Simulation summary

r2SCAN meta-GGA gives DyRuB2 (Pnma) an enthalpy of formation of -0.68 eV atom⁻¹.

r2SCAN meta-GGA predicts that monoclinic VNb2C2 (C2/m) has an enthalpy of formation of -0.61 eV atom⁻¹.

r2SCAN+rVV10 gives rhombohedral Pd12MgLi6 (R-3) an enthalpy of formation of -0.32 eV atom⁻¹.

r2SCAN+U predicts that trigonal CoZn4O5 (P3m1) has an enthalpy of formation of -1.61 eV atom⁻¹.